DFT results

[GGA-PBEsol] Sc2Rh6P [Fm-3m, no. 225]: density = 9.11 g/cm³, energy above competing phases = -23 meV/atom, states at Fermi level = 0.80 per eV per atom
[r²SCAN+U] Cu32Cd15MnO64 [I-4]: density = 6.70 g/cm³, energy above competing phases = 18 meV/atom
[r2SCAN meta-GGA] LiZn2GaSe4 [I-42m, no. 121]: density = 4.74 g/cm³, energy above competing phases = 2 meV/atom, cohesive energy = 3.14 eV/atom
[r²SCAN+U] BaFe2(PO4)2 [P21/c, no. 14]: density = 4.23 g/cm³, energy above competing phases = 22 meV/atom
[r²SCAN+rVV10] indium trifluoride [R-3c, no. 167], without spin polarization: density = 5.11 g/cm³, cohesive energy = 4.16 eV/atom [expt.: InF3 (R-3c): cohesive energy 4.31 eV per atom (heats of formation); InF3 (hexagonal, R-3c): density 4.39 g/cm³ (298 K)]
[r2SCAN meta-GGA] GeSeS [I212121, no. 24]: density = 3.87 g/cm³, energy above competing phases = 10 meV/atom, cohesive energy = 3.47 eV/atom [expt.: GeSeS (β): density 3.6 g/cm³ (phase obtained by shock compression)]
[r2SCAN meta-GGA] B2 GdZn: density = 8.03 g/cm³, energy above competing phases = -12 meV/atom, cohesive energy = 3.09 eV/atom, states at Fermi level = 0.61 per eV per atom [expt.: density 7.923 g/cm³ (CsCl type, powder, 302 K, X-ray diffraction)]
[r²SCAN+rVV10] CaMg2Bi2 [P-3m1]: density = 5.66 g/cm³, energy above competing phases = -93 meV/atom, cohesive energy = 2.89 eV/atom [expt.: density 5.8 g/cm³ (Al2CaSi2 type, direct density measurement)]